{"compound": "Ag form of B-substituted siliceous chabazite containing 1 Ge", "method": "PBE-D3", "CO binding energy [kJ mol⁻¹]": 103, "CO2 binding energy [kJ mol⁻¹]": 33.5, "mass per unit volume [g/cm³]": 1.82, "restricting pore diameter [Å]": 3.2}